{"formula": "trigonal In2TeSe", "sg": "P-3m1", "case": "ultrathin sheet, 2 layers", "xc": "rev-vdW-DF2", "electron effective mass [electron masses]": 0.12}